Simulation summary

r2SCAN gives a neutral S vacancy (site 1 of 3) in Gd3CuSnS7 (P63) (24-atom cell, from the pure elements) (remark: doubtful: it includes the strain energy of another functional's geometry) a formation energy E_f of 1.5 eV.
PET-MAD-S 1.6 (machine-learned potential) gives a neutral S vacancy (next to 2 Mo and 1 W) in WMoSTe3 (Pm) (24-atom cell, from the pure elements) (remark: doubtful: it includes the strain energy of another functional's geometry) a formation energy E_f of 3.6 eV.
LDA gives the neutral Ag vacancy (V_Ag) in a sheet of AgBSe₂ (vs. pure elements, 32 atoms/cell) (remark: doubtful: it includes the strain energy of another functional's geometry) a formation energy E_f of 0.9 eV.
HSE06 gives a neutral Sb-on-Co antisite in RhCo3Sb12 (R-3) (32-atom cell, from the pure elements) (remark: doubtful: it includes the strain energy of another functional's geometry) a formation energy E_f of 3.6 eV.